crystal & symmetry & functional & result \\
\hline
orthorhombic Th$_{2}$FeB$_{10}$ & Pbam, #55 & DFT (r2SCAN) & stiffness matrix element C$_{11}$ 448 GPa; stiffness matrix element C$_{12}$ 134 GPa; stiffness matrix element C$_{13}$ 60.9 GPa; stiffness matrix element C$_{22}$ 448 GPa; stiffness matrix element C$_{23}$ 60.7 GPa; stiffness matrix element C$_{33}$ 535 GPa \\
orthorhombic Y$_{3}$Al & Immm, #71 & DFT (r2SCAN) & plasma energy ħω_p 3.05 eV; root mean square (RMS) electron velocity on the Fermi surface 3.46 ×10⁵ m/s; ρλ 19.3 ×10⁻¹⁶ Ω m²; lowest Drude plasma frequency 2.56 eV; maximum plasma energy ħω_p 3.48 eV; ρλ along the most favorable axis 15.7 ×10⁻¹⁶ Ω m² \\
monoclinic Pd$_{2}$AuBr$_{6}$ & C2/m, #12 & r²SCAN+rVV10 & m$_{e}$* along b 0.60 m0; electron effective mass in a direction tilted 7 degrees from the perpendicular to the ab plane 1.5 m0; electron effective mass m$_{e}$* at 7° from a 3.8 m0 \\
Ba2CaMg3F12 & R-3m & DFT (r2SCAN) & stiffness matrix element C$_{11}$ 110 GPa; stiffness matrix element C$_{12}$ 57.7 GPa; stiffness matrix element C$_{13}$ 45.2 GPa; stiffness matrix element C$_{33}$ 110 GPa; stiffness matrix element C$_{44}$ 24.0 GPa; stiffness matrix element C$_{14}$ 0.1 GPa \\